When the reaction Ir(CH2CHCH2)* → Ir* + CH2CHCH2* on Ir(100) is calculated with harmonic transition-state theory on optB88-vdW//rev-vdW-DF2 (remark: the same calculation in rev-vdW-DF2 missed its lab check on barriers; an earlier saddle may be higher), the log10 of the forward rate constant in s⁻¹ at 200 °C is 7.7, the log10 of the forward rate constant in s⁻¹ at 300 °C is 8.6, the log10 of the forward rate constant in s⁻¹ at 400 °C is 9.2 and the log10 of the reverse reaction rate per site in s⁻¹ at unit coverages and 300 °C is 8.4.